A Zn atom (bonded to 4 O; 3.29 Å from the defect) at interstitial H (charge -1; as H on metal; nearest metals In at 1.9 Å, Zn at 2.1 Å, Ga at 2.1 Å, Zn at 2.3 Å and In at 3.1 Å) in amorphous InGaZnO4 was studied in r²SCAN (remark: not checked against measurements; a learned potential made the glass; usually not the lowest form at this charge; without the cell's charged background, about 0.2 eV higher per unit of positive charge; with the core hole its sign may differ), where its ΔEB(Zn 1s, initial state) with respect to the pristine-film Zn average equals -0.04 eV and its Zn 1s binding energy shift in the initial-state approximation, relative to the same atom without the defect equals -0.07 eV.